DFT results

compound	space group	method	remark	formation enthalpy [eV atom⁻¹]
GaNbO4	Pnc2	LDA	doubtful: it includes the strain energy of another functional's geometry	-2.69